Calculated properties

Ga-substituted wurtzite Al0.75Sc0.25N (8.33% cation-site substitution), (0001) layer under equibiaxial strain of +1%, one Al32Sc12Ga4N48 special quasi-random cell, domain-wall-free polarity inversion through the h-BN-like layered structure | PBEsol | spontaneous polarization (half the charge switched along c): 110.7 μC/cm²
Sc-substituted wurtzite GaN (50% cation-site substitution), (0001) layer under equibiaxial strain of -2%, one Ga24Sc24N48 special quasi-random cell, domain-wall-free polarity inversion through the h-BN-like layered structure | LDA | spontaneous polarization (half the charge switched along c): 115.3 μC/cm²
wurtzite-structure GaN with an overall cation-site Sc fraction of 33.3% and the dopants placed only in every other basal plane, unstressed, Ga32Sc16N48 simulation cell, collective (uniform) polarization switching through a layered hexagonal intermediate structure | r²SCAN+rVV10 | spontaneous polarization (half the charge switched along c): 118.0 μC/cm² | mean travel of the anions relative to the cations: 1.215 Å | effective charge of an anion over its travel: -2.98 e
Sc-substituted wurtzite AlN (12.5% cation-site substitution), zero stress, one Al42Sc6N48 SQS supercell, coherent switching path through the planar layered-hexagonal structure | r2SCAN | spontaneous polarization (half the charge switched along c): 126.7 μC/cm²
wurtzite GaN with Gd on 8.33% of the cation sites, (0001) film at +3% biaxial strain, one quasi-random Ga44Gd4N48 cell, uniform polarization reversal through the layered hexagonal structure | r2SCAN | spontaneous polarization (half the charge switched along c): 115.3 μC/cm²
B-substituted wurtzite GaN (16.7% cation-site substitution), (0001) layer under equibiaxial strain of +1%, one Ga40B8N48 special quasi-random cell, domain-wall-free polarity inversion through the h-BN-like layered structure | LDA | spontaneous polarization (half the charge switched along c): 141.9 μC/cm²
AlN (wurtzite), B content 8.33% of all cation sites, adjacent basal planes filled in turn by B, unstressed, Al44B4N48 simulation cell, collective (uniform) polarization switching through a layered hexagonal intermediate structure | r2SCAN | spontaneous polarization (half the charge switched along c): 139.4 μC/cm²
wurtzite ZnO with Sc on 4.17% of the cation sites and compensating vacancies on 2.08% of the cation sites, stress-free, one quasi-random Zn45Sc2O48 cell, uniform polarization reversal through the layered hexagonal structure | r2SCAN | spontaneous polarization (half the charge switched along c): 82.0 μC/cm²
wurtzite ZnO with Mg on 16.7% of the cation sites, stress-free, one quasi-random Zn40Mg8O48 cell, uniform polarization reversal through the layered hexagonal structure | r²SCAN+rVV10 | spontaneous polarization (half the charge switched along c): 84.1 μC/cm² | mean travel of the anions relative to the cations: 1.230 Å | effective charge of an anion over its travel: -2.00 e
Y-substituted wurtzite Ga0.75Sc0.25N (16.7% cation-site substitution), zero stress, one Ga28Sc12Y8N48 SQS supercell, coherent switching path through the planar layered-hexagonal structure | r2SCAN | spontaneous polarization (half the charge switched along c): 103.8 μC/cm²
Sc-substituted wurtzite AlN (25% cation-site substitution), (0001) layer under equibiaxial strain of -2%, one Al36Sc12N48 special quasi-random cell, domain-wall-free polarity inversion through the h-BN-like layered structure | r2SCAN | spontaneous polarization (half the charge switched along c): 128.7 μC/cm²
Ga-substituted wurtzite AlN (33.3% cation-site substitution), zero stress, one Al32Ga16N48 SQS supercell, coherent switching path through the planar layered-hexagonal structure | LDA | spontaneous polarization (half the charge switched along c): 137.2 μC/cm²